First-principles data

Calculations on Y on Hf's site next to interstitial Cu in monoclinic HfO2 in P21/c (charge -1, spin 1/2, about C1 symmetry, nucleus: Hf with 7 O at 2.02 to 2.32 Å and 1 Cu at 2.57 Å, 2.57 Å from the atom with the most spin) with HSE06 (remark: hardly checked against measurements for such a metal; this charge is never the stable one; the orbital term is left out, and may be large; the isotropic part lacks core polarization) yield a ¹⁷⁷Hf principal hyperfine coupling constant (smallest in magnitude) of 19.0 MHz, a ¹⁷⁷Hf A-tensor eigenvalue of intermediate magnitude of 23.0 MHz and a ¹⁷⁷Hf principal hyperfine coupling constant (largest in magnitude) of 43.6 MHz.